Computed values

NiIrGe2 in P2_1/c, no. 14, (010) surface plane
functional: RPA, on RPBE's structures
E_ads(H) from the RPA: -0.30 eV

RhIrGa2 in P4/mmm, (100) surface, sites: 1
functional: RPA, on RPBE's structures
E_ads(H) from the RPA: -0.53 eV
E_ads(S) from the RPA: -1.26 eV
RPA adsorption energy difference ΔE_H* − ΔE_S*: 0.73 eV

NiZn3 in Pm-3m, (111) surface, sites: 1
functional: RPA, on RPBE's structures
remark: relaxed again to a volume 8% larger than its try's
E_ads(H) from the RPA: -0.07 eV